Relaxed structures from a DFT study of In in place of Zn at the 180° domain wall on (21-30) in wurtzite ZnO

They can include metastable forms and reference structures, such as a clean host or a free molecule. Learned potentials proposed many of the starting structures, and made any amorphous part.

The defect with the wall at one place (InO108Zn107, charge +1), relaxed in r2SCAN+rVV10:
216
Lattice="10.3901 0 0 0 8.5351 0 -0.0003 3.0373 28.6637" pbc="T T T"
O 2.837 0.24 0.389
O 8.033 0.243 0.399
Zn 4.865 0.254 0.412
Zn 10.059 0.255 0.423
Zn 2.27 2.048 0.768
Zn 7.461 2.049 0.773
O 0.243 2.064 0.758
O 5.434 2.065 0.755
O 2.836 5.736 1.462
Zn 4.86 5.74 1.485
O 8.031 5.738 1.467
Zn 10.055 5.741 1.49
O 0.264 7.562 1.803
Zn 2.236 7.557 1.793
O 5.456 7.563 1.798
Zn 7.428 7.557 1.798
O 2.859 2.684 2.505
Zn 4.829 2.685 2.507
O 8.055 2.685 2.508
Zn 10.025 2.685 2.508
O 0.264 4.507 2.86
Zn 2.234 4.511 2.854
O 5.457 4.508 2.858
Zn 7.428 4.511 2.856
O 2.858 8.173 3.554
Zn 4.827 8.176 3.564
O 8.053 8.174 3.556
Zn 10.022 8.176 3.566
O 0.262 1.465 3.913
Zn 2.232 1.462 3.916
O 5.456 1.466 3.913
Zn 7.426 1.462 3.917
O 2.859 5.121 4.613
Zn 4.828 5.121 4.62
O 8.054 5.122 4.614
Zn 10.023 5.121 4.62
O 0.263 6.949 4.96
O 5.457 6.949 4.96
Zn 2.234 6.95 4.958
Zn 7.428 6.95 4.959
O 2.859 2.073 5.673
Zn 4.831 2.072 5.674
O 8.055 2.073 5.673
Zn 10.027 2.072 5.674
O 0.262 3.9 6.019
Zn 2.231 3.901 6.012
O 5.456 3.901 6.019
Zn 7.425 3.901 6.012
O 2.859 7.557 6.721
Zn 4.828 7.561 6.716
O 8.054 7.558 6.719
Zn 10.024 7.561 6.714
O 0.26 0.849 7.078
Zn 2.229 0.847 7.069
O 5.455 0.849 7.079
Zn 7.424 0.847 7.068
O 2.86 4.515 7.775
Zn 4.831 4.511 7.777
O 8.055 4.515 7.774
Zn 10.026 4.511 7.775
O 0.263 6.337 8.122
Zn 2.233 6.338 8.126
O 5.455 6.338 8.127
Zn 7.425 6.338 8.122
O 2.86 1.458 8.836
Zn 4.832 1.465 8.839
O 8.055 1.46 8.834
Zn 10.028 1.465 8.837
Zn 2.265 3.282 9.147
Zn 7.456 3.282 9.143
O 0.241 3.284 9.164
O 5.432 3.286 9.169
O 2.837 6.957 9.879
Zn 4.865 6.975 9.862
O 8.032 6.961 9.872
Zn 10.058 6.978 9.853
O 0.242 8.781 10.239
Zn 2.269 8.768 10.222
O 5.433 8.781 10.243
Zn 7.46 8.77 10.217
Zn 0.273 3.907 11.012
O 2.302 3.893 11.024
Zn 5.468 3.908 11.019
O 7.496 3.894 11.018
Zn 2.876 5.699 11.374
O 4.902 5.718 11.383
Zn 8.066 5.701 11.363
O 10.096 5.717 11.368
Zn 0.283 9.393 12.091
O 2.31 9.387 12.097
Zn 5.479 9.396 12.096
O 7.505 9.389 12.09
Zn 2.917 2.672 12.399
O 4.889 2.684 12.432
Zn 8.109 2.673 12.393
O 10.082 2.681 12.421
Zn 0.334 6.342 13.083
O 2.302 6.338 13.138
Zn 5.523 6.343 13.107
O 7.493 6.339 13.123
Zn 2.931 8.165 13.466
O 4.901 8.165 13.496
Zn 8.121 8.163 13.455
O 10.094 8.157 13.487
Zn 0.348 3.292 14.154
O 2.315 3.291 14.191
Zn 5.54 3.297 14.172
O 7.509 3.292 14.181
Zn 2.949 5.115 14.519
O 4.916 5.124 14.543
Zn 8.137 5.117 14.502
O 10.109 5.119 14.514
Zn 0.357 8.769 15.217
Zn 5.552 8.779 15.232
O 7.522 8.771 15.241
O 2.324 8.772 15.255
Zn 2.959 2.066 15.569
O 4.927 2.074 15.596
Zn 8.143 2.064 15.557
O 10.117 2.062 15.571
Zn 0.381 5.759 16.211
O 2.343 5.726 16.312
Zn 5.564 5.746 16.271
O 7.536 5.743 16.279
Zn 2.97 7.561 16.643
Zn 8.165 7.566 16.633
O 4.937 7.564 16.66
O 10.142 7.56 16.669
Zn 0.389 2.646 17.291
Zn 5.569 2.667 17.34
O 7.542 2.667 17.344
O 2.352 2.689 17.359
O 10.116 4.497 17.623
Zn 3.041 4.498 17.661
O 4.996 4.517 17.716
Zn 8.105 4.5 17.651
Zn 0.39 8.239 18.383
O 2.353 8.163 18.425
Zn 5.58 8.181 18.398
O 7.554 8.182 18.402
Zn 2.982 10.002 18.762
O 4.948 10.001 18.769
Zn 8.173 10.01 18.76
O 10.152 10.048 18.773
In 0.352 5.13 19.471
O 2.423 5.119 19.469
Zn 5.63 5.122 19.471
O 7.638 5.119 19.469
O 5.002 6.948 19.826
Zn 3.046 6.99 19.834
Zn 8.109 6.999 19.839
O 10.122 7.052 19.847
O 2.357 10.611 20.528
Zn 5.575 10.589 20.533
O 7.549 10.584 20.528
Zn 0.394 10.554 20.561
Zn 3.043 3.874 20.915
O 4.998 3.907 20.876
Zn 8.107 3.87 20.925
O 10.118 3.855 20.952
O 2.352 7.55 21.574
Zn 5.57 7.562 21.618
O 7.543 7.557 21.607
Zn 0.389 7.595 21.661
O 4.94 9.39 21.942
Zn 2.973 9.386 21.957
Zn 8.154 9.388 21.973
O 10.128 9.398 21.971
O 2.344 4.503 22.626
Zn 0.382 4.499 22.735
Zn 5.564 4.513 22.675
O 7.536 4.508 22.662
Zn 2.965 6.335 23.012
O 4.932 6.338 22.997
Zn 8.159 6.335 23.025
O 10.135 6.329 22.993
O 2.327 9.99 23.698
Zn 5.546 9.995 23.727
O 7.518 9.993 23.712
Zn 0.358 9.996 23.755
O 4.92 3.291 24.05
Zn 2.955 3.283 24.066
Zn 8.141 3.281 24.085
O 10.111 3.282 24.082
O 2.314 6.938 24.748
Zn 0.346 6.945 24.787
Zn 5.544 6.948 24.777
O 7.514 6.94 24.76
Zn 2.943 8.764 25.122
O 4.911 8.772 25.109
Zn 8.133 8.766 25.131
O 10.103 8.765 25.12
O 2.304 3.898 25.8
Zn 5.524 3.898 25.837
O 7.494 3.899 25.817
Zn 0.334 3.897 25.863
Zn 2.929 5.722 26.184
O 4.898 5.726 26.161
Zn 8.12 5.721 26.193
O 10.092 5.723 26.167
Zn 0.319 9.385 26.906
O 2.291 9.376 26.862
Zn 5.513 9.387 26.897
O 7.485 9.378 26.872
Zn 2.884 11.199 27.2
O 4.908 11.207 27.204
Zn 8.074 11.2 27.211
O 10.102 11.202 27.217
O 2.305 6.341 27.911
O 7.499 6.343 27.918
Zn 0.276 6.361 27.927
Zn 5.471 6.36 27.922
Zn 2.872 8.151 28.275
O 4.899 8.166 28.274
Zn 8.065 8.152 28.281
O 10.094 8.165 28.281

The defect with the wall at one place (InO108Zn107, charge +1), relaxed in r2SCAN+rVV10:
216
Lattice="10.3901 0 0 0 8.5351 0 -0.0003 3.0373 28.6637" pbc="T T T"
O 2.89 0.242 0.385
O 8.084 0.24 0.391
Zn 4.918 0.255 0.386
Zn 10.113 0.254 0.379
Zn 2.319 2.049 0.73
Zn 7.51 2.047 0.741
O 0.29 2.064 0.735
O 5.483 2.066 0.75
O 2.88 5.736 1.457
Zn 4.907 5.743 1.463
O 8.076 5.734 1.464
Zn 10.103 5.74 1.457
O 0.304 7.563 1.788
Zn 2.277 7.556 1.76
O 5.497 7.566 1.799
Zn 7.469 7.555 1.767
O 2.892 2.687 2.49
Zn 4.862 2.69 2.474
O 8.083 2.685 2.505
Zn 10.052 2.69 2.45
Zn 2.264 4.51 2.823
Zn 7.455 4.513 2.833
O 0.291 4.504 2.854
O 5.485 4.512 2.863
O 2.876 8.175 3.549
Zn 4.845 8.18 3.539
Zn 10.037 8.175 3.521
O 8.07 8.173 3.558
O 0.276 1.466 3.881
Zn 2.248 1.464 3.869
O 5.469 1.471 3.91
Zn 7.436 1.463 3.886
O 2.863 5.118 4.608
Zn 4.833 5.127 4.599
O 8.061 5.12 4.622
Zn 10.028 5.117 4.584
O 0.268 6.944 4.938
Zn 2.242 6.947 4.925
Zn 7.426 6.948 4.936
O 5.458 6.956 4.963
O 2.848 2.091 5.647
Zn 4.82 2.093 5.639
Zn 10.004 2.107 5.578
O 8.042 2.073 5.679
O 0.243 3.908 6.036
Zn 2.22 3.914 6
O 5.448 3.911 6.027
Zn 7.414 3.909 6.01
O 2.842 7.549 6.711
Zn 4.815 7.55 6.707
Zn 9.996 7.529 6.658
O 8.033 7.571 6.727
O 0.269 0.844 6.99
Zn 2.28 0.847 7.018
Zn 7.343 0.845 7.028
O 5.388 0.865 7.083
Zn 9.994 4.587 7.749
O 2.831 4.529 7.769
Zn 4.804 4.528 7.765
O 8.031 4.511 7.792
O 5.436 6.349 8.136
Zn 7.402 6.35 8.129
O 0.233 6.396 8.139
Zn 2.212 6.357 8.127
O 2.746 1.466 8.836
Zn 4.754 1.469 8.838
O 7.961 1.467 8.836
In 10.032 1.478 8.837
Zn 2.276 3.346 9.206
O 5.383 3.296 9.193
Zn 7.338 3.338 9.2
O 0.263 3.4 9.213
O 2.835 6.931 9.895
Zn 4.809 6.936 9.9
Zn 9.991 6.901 9.927
O 8.027 6.959 9.894
O 5.386 8.789 10.243
O 0.267 8.737 10.318
Zn 2.277 8.753 10.292
Zn 7.341 8.756 10.282
O 8.033 3.898 10.941
O 2.842 3.904 10.974
Zn 4.814 3.91 10.985
Zn 9.996 3.942 11.027
O 0.257 5.746 11.338
Zn 2.231 5.735 11.339
O 5.445 5.737 11.308
Zn 7.412 5.734 11.324
O 2.849 9.39 12.028
Zn 4.82 9.396 12.041
O 8.041 9.386 11.992
Zn 10.003 9.381 12.101
O 0.249 2.677 12.359
Zn 2.225 2.682 12.392
O 5.453 2.686 12.364
Zn 7.42 2.683 12.379
O 2.867 6.341 13.079
Zn 4.839 6.343 13.093
O 8.058 6.338 13.065
Zn 10.027 6.343 13.121
O 0.274 8.165 13.448
O 5.465 8.173 13.416
Zn 7.43 8.166 13.433
Zn 2.244 8.164 13.452
O 2.871 3.288 14.126
Zn 4.841 3.296 14.144
O 8.071 3.286 14.114
Zn 10.039 3.293 14.153
O 0.282 5.112 14.486
Zn 2.252 5.114 14.498
O 5.475 5.119 14.476
Zn 7.442 5.111 14.489
O 2.891 8.782 15.184
Zn 4.862 8.781 15.204
O 8.082 8.781 15.167
Zn 10.052 8.78 15.23
O 0.294 2.071 15.533
O 5.488 2.073 15.527
Zn 2.265 2.069 15.56
Zn 7.457 2.07 15.55
O 2.9 5.726 16.238
O 8.094 5.724 16.229
Zn 4.873 5.735 16.264
Zn 10.067 5.732 16.273
O 0.283 7.55 16.584
Zn 2.311 7.547 16.578
Zn 7.502 7.547 16.566
O 5.478 7.555 16.57
O 2.886 2.691 17.285
Zn 4.915 2.707 17.289
O 8.081 2.688 17.277
Zn 10.109 2.708 17.294
O 0.291 4.512 17.647
Zn 2.32 4.5 17.648
O 5.486 4.514 17.641
Zn 7.514 4.499 17.641
O 2.353 8.163 18.429
Zn 5.521 8.174 18.443
O 7.548 8.161 18.419
Zn 0.327 8.175 18.453
Zn 2.925 9.97 18.803
O 4.952 9.984 18.785
Zn 8.115 9.968 18.799
O 10.142 9.984 18.788
Zn 0.33 5.125 19.521
O 2.354 5.123 19.498
Zn 5.525 5.124 19.515
O 7.55 5.121 19.492
Zn 2.957 6.942 19.828
O 4.929 6.947 19.828
Zn 8.149 6.942 19.823
O 10.121 6.946 19.833
Zn 0.36 10.604 20.538
O 2.331 10.605 20.538
Zn 5.556 10.604 20.537
O 7.526 10.604 20.535
Zn 2.957 3.896 20.887
O 4.928 3.892 20.889
Zn 8.151 3.896 20.884
O 10.122 3.891 20.89
Zn 0.363 7.561 21.597
O 2.333 7.559 21.587
Zn 5.559 7.561 21.594
O 7.527 7.558 21.584
Zn 2.959 9.383 21.947
O 4.929 9.385 21.943
Zn 8.154 9.382 21.946
O 10.124 9.385 21.943
O 2.331 4.507 22.645
Zn 5.557 4.506 22.65
O 7.526 4.506 22.643
Zn 0.362 4.506 22.651
Zn 2.957 6.335 22.989
O 4.929 6.334 22.99
Zn 8.151 6.335 22.989
O 10.122 6.333 22.99
Zn 0.359 9.992 23.704
O 2.33 9.993 23.704
Zn 5.554 9.992 23.704
O 7.526 9.993 23.704
Zn 2.96 3.286 24.043
O 4.929 3.286 24.05
Zn 8.154 3.286 24.043
O 10.123 3.285 24.049
Zn 0.361 6.945 24.744
O 2.332 6.943 24.75
Zn 5.557 6.945 24.746
O 7.527 6.942 24.751
Zn 2.961 8.767 25.098
O 4.93 8.769 25.11
Zn 8.156 8.767 25.1
O 10.125 8.768 25.108
Zn 0.359 3.895 25.806
O 2.33 3.9 25.804
Zn 5.554 3.896 25.808
O 7.525 3.9 25.805
Zn 2.96 5.723 26.153
O 4.93 5.723 26.157
Zn 8.152 5.723 26.157
O 10.122 5.722 26.152
Zn 0.358 9.384 26.867
O 2.33 9.38 26.865
Zn 5.553 9.384 26.869
O 7.525 9.379 26.867
Zn 2.929 11.202 27.174
O 4.953 11.206 27.2
Zn 8.12 11.202 27.177
O 10.144 11.204 27.194
O 2.353 6.346 27.902
O 7.548 6.342 27.91
Zn 0.327 6.362 27.883
Zn 5.521 6.359 27.893
Zn 2.925 8.155 28.248
O 4.952 8.166 28.274
Zn 8.116 8.153 28.253
O 10.143 8.165 28.27

The defect with the wall at one place (InO108Zn107, charge +1), relaxed in r2SCAN+rVV10:
216
Lattice="10.3901 0 0 0 8.5351 0 -0.0003 3.0373 28.6637" pbc="T T T"
O 2.86 0.241 0.388
Zn 4.888 0.249 0.395
O 8.056 0.242 0.39
Zn 10.083 0.251 0.396
O 0.265 2.059 0.749
O 5.457 2.059 0.75
Zn 2.293 2.049 0.754
Zn 7.484 2.049 0.754
O 2.861 5.735 1.46
Zn 4.886 5.736 1.469
O 8.055 5.736 1.46
Zn 10.081 5.736 1.467
O 0.286 7.559 1.791
Zn 2.259 7.556 1.778
O 5.48 7.559 1.792
Zn 7.453 7.555 1.778
O 2.882 2.682 2.502
Zn 4.852 2.68 2.49
O 8.076 2.682 2.501
Zn 10.047 2.68 2.488
O 0.286 4.503 2.849
Zn 2.257 4.509 2.838
Zn 7.45 4.508 2.836
O 5.48 4.504 2.853
Zn 4.848 8.171 3.547
Zn 10.043 8.17 3.545
O 2.879 8.17 3.552
O 8.074 8.17 3.55
O 0.282 1.459 3.903
Zn 2.252 1.458 3.899
O 5.476 1.461 3.908
Zn 7.446 1.458 3.898
O 2.879 5.118 4.609
Zn 4.848 5.118 4.603
O 8.074 5.119 4.606
Zn 10.042 5.118 4.596
Zn 2.253 6.947 4.945
Zn 7.447 6.947 4.943
O 0.281 6.944 4.953
O 5.475 6.946 4.957
O 2.877 2.068 5.669
Zn 4.849 2.067 5.658
O 8.072 2.068 5.667
Zn 10.044 2.065 5.651
O 0.281 3.894 6.002
Zn 2.25 3.897 5.996
O 5.472 3.897 6.015
Zn 7.441 3.896 5.99
O 2.874 7.552 6.72
Zn 4.845 7.558 6.703
O 8.07 7.553 6.717
Zn 10.04 7.555 6.697
O 0.277 0.843 7.069
Zn 2.246 0.842 7.054
O 5.472 0.846 7.077
Zn 7.44 0.842 7.051
Zn 10.038 4.509 7.741
O 2.876 4.511 7.77
Zn 4.846 4.511 7.762
O 8.069 4.512 7.761
O 0.277 6.33 8.119
Zn 2.248 6.334 8.115
O 5.469 6.337 8.128
Zn 7.438 6.333 8.109
O 2.878 1.455 8.832
Zn 4.851 1.463 8.827
O 8.067 1.458 8.83
Zn 10.038 1.463 8.813
O 0.26 3.284 9.14
Zn 2.288 3.277 9.133
Zn 7.465 3.28 9.12
O 5.443 3.287 9.168
Zn 10.069 6.972 9.839
O 2.845 6.947 9.881
Zn 4.872 6.974 9.854
O 8.051 6.953 9.868
O 0.263 8.775 10.217
Zn 2.294 8.762 10.209
O 5.443 8.781 10.244
Zn 7.467 8.76 10.199
Zn 0.287 3.953 10.947
O 2.312 3.889 11.028
Zn 5.494 3.928 11.005
O 7.524 3.911 10.998
Zn 2.893 5.699 11.38
O 4.918 5.726 11.389
Zn 8.084 5.716 11.373
O 10.121 5.738 11.399
Zn 0.302 9.366 12.052
O 2.326 9.397 12.092
Zn 5.504 9.385 12.096
O 7.532 9.375 12.079
O 10.076 2.678 12.345
Zn 3 2.661 12.359
O 4.958 2.694 12.436
Zn 8.065 2.668 12.361
O 2.321 6.336 13.145
Zn 0.36 6.421 13.097
Zn 5.544 6.358 13.111
O 7.518 6.356 13.126
Zn 2.947 8.177 13.475
O 4.914 8.174 13.498
Zn 8.138 8.181 13.482
O 10.116 8.22 13.509
In 0.333 3.313 14.192
O 2.402 3.294 14.183
Zn 5.606 3.301 14.191
O 7.612 3.294 14.187
O 4.978 5.125 14.546
Zn 3.025 5.162 14.551
Zn 8.086 5.17 14.559
O 10.097 5.232 14.568
O 2.337 8.786 15.248
Zn 0.377 8.735 15.29
Zn 5.555 8.765 15.259
O 7.527 8.759 15.254
Zn 3.023 2.05 15.63
Zn 8.086 2.047 15.642
O 4.979 2.083 15.595
O 10.097 2.035 15.671
O 2.335 5.725 16.292
Zn 5.555 5.737 16.335
O 7.527 5.732 16.326
Zn 0.374 5.772 16.379
Zn 2.959 7.561 16.675
O 4.925 7.563 16.663
Zn 8.14 7.563 16.692
O 10.113 7.574 16.694
O 2.333 2.678 17.345
Zn 5.553 2.689 17.393
O 7.525 2.682 17.383
Zn 0.371 2.676 17.455
Zn 2.956 4.51 17.728
O 4.922 4.513 17.716
Zn 8.15 4.51 17.742
O 10.126 4.505 17.711
O 2.322 8.168 18.416
Zn 5.541 8.171 18.442
O 7.512 8.171 18.431
Zn 0.354 8.172 18.471
Zn 2.949 9.995 18.79
O 4.916 10 18.771
Zn 8.134 9.994 18.81
O 10.107 9.992 18.803
Zn 0.344 5.119 19.503
O 2.314 5.119 19.465
Zn 5.542 5.122 19.495
O 7.513 5.12 19.478
Zn 2.942 6.946 19.843
O 4.911 6.948 19.827
O 10.104 6.941 19.837
Zn 8.132 6.948 19.852
O 2.312 10.607 20.528
O 7.502 10.607 20.545
Zn 0.342 10.605 20.579
Zn 5.531 10.607 20.553
Zn 2.937 3.902 20.892
O 4.906 3.901 20.879
Zn 8.129 3.9 20.903
O 10.101 3.898 20.885
Zn 0.335 7.554 21.612
O 2.306 7.557 21.583
Zn 5.529 7.558 21.604
O 7.5 7.558 21.593
O 4.901 9.385 21.94
Zn 2.931 9.385 21.953
Zn 8.124 9.384 21.963
O 10.096 9.379 21.953
O 2.303 4.509 22.636
O 7.497 4.51 22.645
Zn 0.333 4.508 22.659
Zn 5.526 4.508 22.654
Zn 2.929 6.337 23.004
O 4.899 6.335 22.993
Zn 8.123 6.336 23.01
O 10.094 6.332 22.999
Zn 0.33 9.991 23.724
O 2.301 9.994 23.7
Zn 5.523 9.993 23.715
O 7.494 9.994 23.709
Zn 2.929 3.288 24.05
O 4.897 3.288 24.045
O 10.093 3.286 24.048
Zn 8.123 3.287 24.055
Zn 0.33 6.944 24.765
O 2.3 6.943 24.752
Zn 5.524 6.945 24.761
O 7.494 6.943 24.758
Zn 2.929 8.768 25.11
O 4.897 8.769 25.107
Zn 8.123 8.768 25.115
O 10.092 8.767 25.113
Zn 0.326 3.894 25.818
O 2.297 3.899 25.801
Zn 5.52 3.895 25.816
O 7.491 3.9 25.805
Zn 2.925 5.722 26.169
O 4.895 5.721 26.158
Zn 8.12 5.722 26.172
O 10.09 5.719 26.161
Zn 0.324 9.384 26.883
O 2.296 9.38 26.865
Zn 5.518 9.384 26.879
O 7.49 9.38 26.869
Zn 2.891 11.204 27.187
O 4.916 11.204 27.196
Zn 8.085 11.203 27.189
O 10.111 11.204 27.198
O 2.32 6.343 27.91
O 7.512 6.343 27.911
Zn 0.292 6.354 27.906
Zn 5.485 6.354 27.905
Zn 2.889 8.154 28.261
O 4.916 8.161 28.269
Zn 8.083 8.152 28.262
O 10.111 8.16 28.269

The defect with the wall at one place (InO108Zn107, charge +1), relaxed in r2SCAN+rVV10:
216
Lattice="10.3901 0 0 0 8.5351 0 -0.0003 3.0373 28.6637" pbc="T T T"
O 2.862 0.242 0.39
Zn 4.89 0.25 0.396
O 8.058 0.243 0.39
Zn 10.085 0.25 0.397
O 0.267 2.059 0.747
O 5.459 2.06 0.747
Zn 2.294 2.05 0.752
Zn 7.487 2.05 0.752
O 2.863 5.735 1.462
Zn 4.888 5.736 1.47
O 8.058 5.736 1.461
Zn 10.083 5.736 1.469
O 0.288 7.558 1.792
Zn 2.261 7.556 1.78
O 5.482 7.559 1.792
Zn 7.455 7.556 1.778
O 2.884 2.684 2.5
Zn 4.854 2.682 2.487
O 8.079 2.684 2.498
Zn 10.05 2.681 2.486
Zn 2.26 4.51 2.843
Zn 7.453 4.51 2.839
O 0.289 4.504 2.852
O 5.482 4.505 2.855
Zn 4.851 8.17 3.549
Zn 10.046 8.168 3.547
O 2.882 8.168 3.554
O 8.077 8.17 3.551
O 0.285 1.458 3.898
Zn 2.255 1.459 3.896
O 5.48 1.461 3.903
Zn 7.449 1.459 3.893
O 2.882 5.118 4.614
Zn 4.851 5.12 4.604
O 8.077 5.12 4.609
Zn 10.046 5.119 4.599
Zn 2.257 6.947 4.949
Zn 7.451 6.948 4.944
O 0.285 6.945 4.958
O 5.479 6.947 4.96
Zn 10.046 2.065 5.645
O 2.881 2.069 5.663
Zn 4.852 2.069 5.65
O 8.075 2.071 5.66
O 0.285 3.891 6.005
Zn 2.255 3.895 6.005
O 5.476 3.897 6.016
Zn 7.446 3.897 5.996
O 2.878 7.554 6.726
Zn 4.85 7.556 6.709
O 8.074 7.556 6.718
Zn 10.046 7.552 6.707
Zn 7.444 0.848 7.044
O 0.281 0.846 7.062
Zn 2.25 0.848 7.05
O 5.475 0.85 7.069
Zn 10.042 4.508 7.739
O 2.872 4.503 7.781
Zn 4.84 4.513 7.755
O 8.073 4.508 7.767
O 0.278 6.328 8.127
Zn 2.247 6.329 8.11
O 5.47 6.336 8.132
Zn 7.438 6.331 8.1
O 2.874 1.462 8.827
Zn 4.845 1.462 8.814
O 8.072 1.466 8.82
Zn 10.042 1.459 8.804
Zn 7.43 3.285 9.144
O 0.281 3.286 9.166
Zn 2.254 3.285 9.181
O 5.465 3.29 9.177
O 2.868 6.932 9.896
O 8.076 6.945 9.875
Zn 10.046 6.943 9.872
Zn 4.842 6.954 9.88
O 0.264 8.763 10.2
Zn 2.291 8.76 10.189
O 5.442 8.776 10.222
Zn 7.465 8.763 10.175
Zn 10.029 3.967 10.842
O 2.869 3.897 10.944
Zn 4.901 3.942 10.906
O 8.024 3.923 10.91
O 0.252 5.736 11.313
Zn 2.29 5.705 11.279
Zn 7.468 5.742 11.261
O 5.447 5.75 11.301
Zn 0.292 9.365 12.03
O 2.319 9.38 12.079
Zn 5.496 9.382 12.071
O 7.526 9.37 12.059
Zn 2.983 2.618 12.41
O 4.994 2.685 12.441
Zn 8.006 2.659 12.378
O 10.085 2.659 12.353
Zn 0.311 6.427 13.135
O 7.539 6.358 13.132
O 2.327 6.332 13.156
Zn 5.508 6.365 13.152
Zn 2.936 8.16 13.467
O 4.906 8.181 13.49
Zn 8.128 8.18 13.468
O 10.108 8.229 13.504
In 0.321 3.309 14.18
O 2.393 3.288 14.188
Zn 5.598 3.3 14.188
O 7.605 3.294 14.189
Zn 3.011 5.159 14.546
O 4.967 5.121 14.553
Zn 8.075 5.172 14.554
O 10.088 5.226 14.575
O 2.333 8.785 15.243
O 7.522 8.763 15.245
Zn 0.373 8.741 15.286
Zn 5.551 8.773 15.253
Zn 3.018 2.044 15.64
Zn 8.086 2.045 15.645
O 4.973 2.087 15.599
O 10.095 2.039 15.674
O 2.333 5.721 16.294
Zn 5.552 5.739 16.342
O 7.522 5.731 16.327
Zn 0.373 5.772 16.386
Zn 2.955 7.559 16.669
O 4.921 7.566 16.657
Zn 8.135 7.564 16.683
O 10.11 7.575 16.688
O 2.33 2.678 17.35
Zn 5.551 2.69 17.395
O 7.523 2.683 17.383
Zn 0.368 2.678 17.456
Zn 2.954 4.51 17.731
O 4.92 4.514 17.72
Zn 8.147 4.511 17.743
O 10.122 4.507 17.715
O 2.32 8.167 18.412
Zn 5.539 8.172 18.438
O 7.51 8.171 18.425
Zn 0.351 8.173 18.467
Zn 2.947 9.993 18.792
O 4.914 10 18.773
Zn 8.133 9.993 18.809
O 10.105 9.992 18.804
Zn 0.343 5.12 19.506
O 2.312 5.119 19.468
Zn 5.541 5.124 19.498
O 7.512 5.121 19.48
Zn 2.94 6.947 19.841
Zn 8.13 6.95 19.849
O 10.102 6.943 19.835
O 4.91 6.95 19.825
O 2.31 10.607 20.53
O 7.501 10.608 20.545
Zn 0.341 10.605 20.579
Zn 5.531 10.607 20.554
Zn 2.936 3.902 20.894
O 4.905 3.901 20.881
Zn 8.128 3.9 20.903
O 10.1 3.898 20.886
Zn 0.334 7.555 21.611
O 2.305 7.558 21.582
Zn 5.528 7.559 21.602
O 7.499 7.559 21.591
O 4.901 9.385 21.941
Zn 2.931 9.385 21.954
Zn 8.124 9.385 21.963
O 10.095 9.379 21.954
O 2.303 4.51 22.638
O 7.497 4.511 22.645
Zn 0.332 4.508 22.66
Zn 5.526 4.509 22.655
Zn 2.929 6.338 23.003
O 4.899 6.337 22.992
Zn 8.123 6.338 23.008
O 10.094 6.333 22.998
Zn 0.33 9.992 23.724
O 2.301 9.995 23.701
Zn 5.523 9.994 23.715
O 7.495 9.995 23.709
O 4.898 3.288 24.046
O 10.093 3.286 24.049
Zn 2.929 3.289 24.051
Zn 8.124 3.288 24.056
Zn 0.331 6.945 24.764
O 2.3 6.945 24.752
Zn 5.525 6.946 24.759
O 7.495 6.945 24.756
Zn 2.929 8.77 25.111
O 4.898 8.77 25.108
Zn 8.123 8.769 25.115
O 10.093 8.768 25.113
Zn 0.326 3.895 25.819
O 2.298 3.901 25.802
Zn 5.521 3.896 25.817
O 7.492 3.901 25.806
Zn 2.926 5.724 26.168
O 4.896 5.722 26.157
Zn 8.12 5.724 26.17
O 10.091 5.72 26.159
Zn 0.325 9.384 26.884
O 2.298 9.381 26.867
Zn 5.519 9.385 26.88
O 7.491 9.382 26.87
Zn 2.892 11.205 27.188
O 4.917 11.205 27.197
Zn 8.087 11.205 27.19
O 10.112 11.204 27.198
O 2.321 6.345 27.909
O 7.514 6.345 27.91
Zn 0.293 6.354 27.905
Zn 5.486 6.355 27.904
Zn 2.89 8.155 28.263
O 4.918 8.162 28.269
Zn 8.085 8.154 28.263
O 10.113 8.161 28.27
